Task: estimate the AM05 result for Ir4Co [I4/m].
Answer: density of states within about 0.4 eV of the Fermi level 1.129 states/eV per atom, spin polarisation near the Fermi level -1.82 % and largest spin moment on one atom 1.103 μB

Task: estimate the revTPSS result for ordered NbMoSe2.5Te1.5 [P3m1].
Answer: density of states within about 0.4 eV of the Fermi level 0.462 states/eV per atom and largest spin moment on one atom 0.005 μB

Q: What does r²SCAN give for Pd3Cu [P4/mmm]?
A: The density of states within about 0.4 eV of the Fermi level is 1.320 states/eV per atom and the highest zone-centre vibration of the computed cell is 231.0 cm⁻¹.

Q: What does OFR2 give for TiMo3S4Te4 [P3m1] (uniaxially strained by +1% along [11-20], zero transverse strain)?
A: The density of states within about 0.4 eV of the Fermi level is 0.344 states/eV per atom.